Calculated properties

FeAl$_2$ (space group Fd$\bar{3}$m, #227), neutral antisite aluminum on the iron sublattice ($\mathrm{Al_{Fe}}$), 24-atom simulation cell
functional: PBEsol+SOC
density of states within about 0.4 eV of the Fermi level: 0.648 states/eV per atom

Ta$_4$NbCN$_4$ (space group P3m1, #156)
functional: OFR2
density of states within about 0.4 eV of the Fermi level: 0.318 states/eV per atom